{"formula": "amorphous SiO2 slab carrying 4.1 F atoms per nm² of surface", "case": "etch step (*O)3SiF + HF(g) → (*O)2SiF2 + *OH (HF breaking the Si-O back bond), reacting Si: initial d(Si-F) = 1.56 Å, d(Si-O) = 1.61, 1.62, 1.64 Å, 1.64 Å bond broken, 1.45 nm² supercell", "xc": "HSE06-D3(BJ)//r2SCAN+rVV10 with a ωB97M-V cluster correction", "remark": "not checked against measurements; one patch of a glass that a learned potential made; one site of one small amorphous model; the surface is metastable, as it has a lower form", "ΔE_ads prior to reaction (< 0 when bound) [eV]": -0.25, "energy change on forming the product from the separated reactants [eV]": -1.19}